vdW-DF3-opt2 gives trigonal CdAl$_{2}$Te$_{4}$ (P3m1, #156) a volumetric mass density of 5.08 g/cc and a signed distance to the hull of all other phases (positive above) of 93 meV atom⁻¹. Experimentally, CdAl2Te4 (defect chalcopyrite (uncertain), I-4) has a density of 5.1 g/cm³.

DFT-r2SCAN predicts that tetragonal VCu$_{4}$Sb (P4/mmm, #123) has a formation enthalpy of 0.03 eV atom⁻¹.

DFT-r2SCAN predicts that hexagonal NaZr$_{4}$Se$_{5}$ (P6$_{3}$/mmc, #194) has a magnetic moment of 0.05 μ_B/atom.

RPBE predicts that the (001) surface of EuNi2Ge2 (I4/mmm) has a RPBE adsorption energy of H of -0.09 eV, a RPBE adsorption energy of N of -0.07 eV and a hydrogen adsorption energy minus nitrogen adsorption energy calculated with the RPBE functional of -0.02 eV.

r²SCAN+rVV10 gives trigonal Cs$_{2}$Pd$_{4}$In$_{3}$ (P-3m1, #164) a volumetric mass density of 6.34 g/cc, a signed distance to the hull of all other phases (positive above) of 85 meV atom⁻¹, a cohesive energy (E$_{coh}$) of 3.41 eV atom⁻¹ and a density of states at the Fermi level of 0.48 per eV per atom.

DFT-PBE gives a (310)-oriented Nb surface a surface energy per unit area of 2.29 J/m^2. When Nb (Im-3m) is measured, the mean surface energy is 2.1 J/m² (high temperature, printed temperature unit doubtful).

r²SCAN+rVV10 predicts that K2MgCl4 (I4/mmm) has a self-trapped hole (STH) binding energy of 1.08 eV and a hole polaron level above the VBM of 3.65 eV.

r²SCAN+rVV10 predicts that hexagonal RaCuP (P6$_{3}$/mmc, #194) has a formation enthalpy of -0.75 eV atom⁻¹.

DFT-r2SCAN predicts that monoclinic ZnBe$_{2}$O$_{3}$ (Cc, #9) has a formation enthalpy of -2.46 eV atom⁻¹.

VASP (PBEsol) predicts that the yttrium-decorated Σ5(310) boundary of palladium has a grain-boundary energy γ$_{GB}$ of 0.288 J/m^2, an embrittlement potency of -0.744 eV per solute, a segregation energy E$_{seg}$ of the most weakly bound solute atom of -1.18 eV and a GB excess volume of 1.16 Å.

DFT-r2SCAN predicts that hexagonal BaAgAs (P6$_{3}$/mmc, #194) has a formation enthalpy of -0.95 eV atom⁻¹.

Our DFT code (LDA) gives H/F co-terminated diamond (111) (66.7% H, 33.3% F, ε = −1%) a grafting energy of 0.243 eV per site.

a fit to the RPA's screening (on r²SCAN's bands) gives cubic Cs$_{3}$RbH$_{4}$ (Im-3m, #229) an inverse range of the dielectric screening of 1.16 Å⁻¹.

PBE barriers and bonds in kinetic Monte Carlo gives Cu on Cu(100), at 270 K and 0.001 ML/s a log₁₀ of the island number density in cm⁻² of 12.69 and an uncoated seed fraction at a nominal thickness of 1 ML of 10.2 %.

DFT-r2SCAN gives Mg2CuIn (Fm-3m) a volumetric mass density of 5.05 g/cc, a signed distance to the hull of all other phases (positive above) of 103 meV atom⁻¹, a cohesive energy (E$_{coh}$) of 2.46 eV atom⁻¹ and a density of states at the Fermi level of 0.31 per eV per atom.

RPBE gives a (10-14)-oriented rhombohedral Ac$_{2}$SnTe surface (R-3m, #166) a RPBE adsorption energy of H of 0.08 eV, a CO adsorption energy (RPBE) of -0.50 eV and a ΔE_H* − ΔE_CO* from RPBE of 0.57 eV.

Our DFT code (PBE-D4) predicts that zinc zeolitic imidazolate framework with chlorine in the 2,4,5-positions has a bulk modulus K of 7.74 GPa, an ε(0) of 2.50 and a diameter of the largest included sphere (D$_{i}$) of 8.39 Å.

DFT-r2SCAN gives hydrogen at an interstitial site in monoclinic HfTa$_{2}$BeB$_{5}$ (C2, #5) a binding energy E$_{b}$ of one inserted H atom of -1.71 eV, a partial atomic volume of a single added H atom of 2.6 Å³ and a M$_{tot}$(host cell + one H atom) − M$_{tot}$(host cell) of 0.00 μB.

r²SCAN+rVV10 predicts that rhombohedral UO$_{2}$F$_{2}$ (R-3m, #166) has a formation enthalpy of -3.47 eV atom⁻¹. Measurements on UO2F2 (R-3m) find a formation enthalpy of -1648.1 kJ/mol (298 K).

DFT-PBE predicts that orthorhombic KNi$_{4}$H$_{2}$Se$_{2}$ (Cmmm, #65) has a formation enthalpy of -0.31 eV atom⁻¹.

the study of doping limits (r²SCAN+rVV10, against HSE06's band edges) predicts that triclinic Sr$_{3}$Sn$_{4}$Se$_{7}$ (P1, #1) has a VBM-referenced Fermi energy at the hole-doping limit of -0.62 eV and an n-type doping limit below the CBM of 0.70 eV.

r²SCAN+rVV10 gives tetragonal Na$_{3}$MgSbTe (P4/nmm, #129) a volumetric mass density of 3.19 g/cc, a signed distance to the hull of all other phases (positive above) of 17 meV atom⁻¹ and a cohesive energy (E$_{coh}$) of 2.61 eV atom⁻¹.

DFT-PBE gives trigonal NaPa$_{2}$As$_{3}$ (P-3m1, #164) a calculated band gap of 0.00 eV.

r²SCAN+rVV10 predicts that a (105)-oriented tetragonal Th$_{2}$SbN$_{2}$ surface (I4/mmm, #139) has a surface energy per unit area of 1.19 J/m^2.

Our DFT code (r²SCAN) gives WS2, doped with 10^17.5 cm⁻³ Nb, grown at 575 °C with anion share 0.7 (remark: in holes, at the solubility limit) a doping limit in cm⁻³ (log10) of 20.39.

VASP (PBE, half hole) gives the NC–Si–O–Si–H surface dimer under +2% strain a N 1s CLS of -1.20 eV and a Si 2p XPS shift of the left-hand atom of 1.34 eV.

DFT-r2SCAN gives tetragonal CuZn (P4/nmm, #129) a magnetic moment of 0.00 μ_B/atom.

Our DFT code (PBE) predicts that Ir(111) covered with a layer of Ir$_{3}$Ag has a mean d-band energy of -2.11 eV, a lowest ΔE for place exchange with the second layer of 0.83 eV, an oxygen reduction overvoltage of 1.25 V and a hydrogen evolution overpotential of 0.42 V.

DFT-PBE predicts that a (0001)-oriented rhombohedral Ni$_{5}$S$_{8}$ surface (R-3m, #166) (NSP calculation) has a WF of 5.61 eV.

DFT-r2SCAN predicts that tetragonal CuZnS$_{2}$ (I-42d, #122) has a volumetric mass density of 4.36 g/cc, a signed distance to the hull of all other phases (positive above) of 66 meV atom⁻¹, a cohesive energy (E$_{coh}$) of 3.39 eV atom⁻¹ and a density of states at the Fermi level of 0.74 per eV per atom.

DFT-r2SCAN predicts that a (001)-oriented tetragonal CaRu$_{2}$Si$_{2}$ surface (I4/mmm, #139) has a WF of 2.25 eV.

DFT-r2SCAN predicts that orthorhombic NdMg$_{2}$Ni (Cmcm, #63) has a formation enthalpy of -0.10 eV atom⁻¹.